Q: What does r2SCAN+rVV10 give for antipolar orthorhombic (Pbca) ZrO2 with Ca on 6.25% of the cation sites and compensating vacancies on 3.12% of the O sites (clamped to the polar phase's (111) plane at +2% biaxial strain, in its own lowest orientation, one quasi-random Zr30Ca2O62 cell)?
A: The average effective coordination number of Ca is 6.2, the average length of bonds to Ca is 2.361 Å, the average effective coordination number of Zr is 6.5, the average length of bonds to Zr is 2.150 Å, the average effective coordination number of O is 3.3 and the average length of bonds to O is 2.154 Å.